First-principles data

With PBE+D3(BJ), we obtain for neutral F at an interstitial site in WMoO₄ (No. 187) (24 atoms per supercell, pure elements as reference) (remark: doubtful: the cells may differ in a second way, such as a distortion that only some of them made, so their differences needn't come from the stated change) a defect formation enthalpy ΔHf of 1.4 eV. Calculations on neutral H at an interstitial site in Nb (No. 229) (32 atoms per supercell, pure elements as reference) with DFT-PBEsol (remark: doubtful: it includes the strain energy of another functional's geometry) yield a defect formation enthalpy ΔHf of -0.6 eV. With DFT-PBE, we obtain for Li₂ClBr(110) (No. 123) (10.7 Å thick layer) a computed E_gap of 5.3 eV. In the lab, CuGaSe2 (I-42d) shows a band gap of 1.73 eV (chalcopyrite, low temperature). Calculations on chalcopyrite CuGaSe₂ (No. 122) with PBE+D3(BJ) yield a computed E_gap of 0.2 eV. Calculations on the (11-20) surface of HfSi (P63/mmc) (5.6 Å film) with DFT-PBEsol (remark: doubtful: it includes the strain energy of another functional's geometry) yield a surface energy σ of 2.0 J/m². Calculations on MnNi₂Ge₂ (No. 63) with DFT-PBE yield a unit-cell edge length a of 4.098 angstrom, a b-axis length of 6.975 angstrom, a lattice parameter c of 9.925 angstrom, a theoretical density of 7.436 g/cm3, an average nearest-neighbour interatomic distance of 2.398 angstrom and a smallest interatomic separation of 2.335 angstrom. With PET-OMAD-S (machine-learned potential), we obtain for RuCuAl₄ (No. 97) an elastic stiffness coefficient c44 of 41.79 GPa. With r²SCAN+rVV10, we obtain for ZrNF(110) (No. 216) (9.1 Å thick layer) an electron affinity (EA) of 1.8 eV. Calculations on a two-dimensional structure of SrBiS₂F (No. 129) (1 monolayer) with rev-vdW-DF2 yield an ionization energy of 5.4 eV. With r²SCAN+D3(BJ), we obtain for a two-dimensional structure of CaH₂O₂ (No. 164) (N = 2 layers) an electron affinity (EA) of 0.6 eV. With DFT (r2SCAN), we obtain for a (010)-oriented slab of PdAuSn₈ (≈12-Å-thick layer with the outermost Sn substituted by Bi, indices in the ordered crystal's lattice basis) an E_vac − EF of 3.9 eV. Calculations on a neutral vacant C site (site 1 of 2) in Nb₄C₃N (No. 42) (supercell of 24 atoms) with SCAN yield a DOS within ~0.4 eV of EF of 0.560 states/eV per atom. With PET-MAD-S 1.6+D3(BJ) (machine-learned potential), we obtain for SnGeS₂Se₂ (No. 12) a volume of 23 Å³ per atom. With DFT (LDA), we obtain for a Si atom occupying a Ga lattice site in NaLiGaH₂ (No. 107) (site fraction 1/5) a DOS within ~0.4 eV of EF of 0.094 states/eV per atom. With DFT-PBE, we obtain for a neutral vacant Se site in a sheet of PtSe₂ (supercell of 36 atoms) a computed largest gap near EF of 0.632 eV and a computed HOMO-LUMO gap of 0.632 eV. Calculations on Ga₂AsSb(112̄0) (No. 156) (6.2 Å thick layer) with DFT-PBEsol yield an ionization energy of 5.0 eV.